Calculated properties

Calculations on ordered Ba₀.₅Sr₂.₅OS₂ [Cm, monoclinic] with SevenNet-0 (machine-learned potential) yield a formation energy of -2.25 eV atom⁻¹.
With WC, we obtain for ordered CoNiAs₀.₇₅P₀.₂₅ [I4mm, tetragonal] (remark: doubtful: it includes the strain energy of another functional's geometry) a formation energy of -0.34 eV atom⁻¹.
Calculations on ordered PbGe₀.₅Si₃.₅ [Imm2, orthorhombic] with DFT-r2SCAN yield a formation energy of 0.23 eV atom⁻¹.
With optB88-vdW, we obtain for BaVNiP₂ [I-4m2, tetragonal] (remark: doubtful: it includes the strain energy of another functional's geometry) a formation energy of -0.94 eV atom⁻¹.
Calculations on NaAlSeS [C2] with DFT-PBEsol yield a formation energy of -1.10 eV atom⁻¹.
With DFT (LDA), we obtain for LaAg3Al2 [P6/mmm] a formation energy of -0.32 eV atom⁻¹.
Calculations on Ti₂NiAg [Fm-3m, cubic] with DFT-HSE06 (remark: doubtful: it includes the strain energy of another functional's geometry) yield a formation energy of 0.13 eV atom⁻¹.
Calculations on purple plague (AuAl₂) [Fm-3m, cubic] with PET-OMat-S (machine-learned potential) yield a formation energy of -0.44 eV atom⁻¹. In experiments on it, the formation enthalpy is -30.2 kcal/mol (298 K).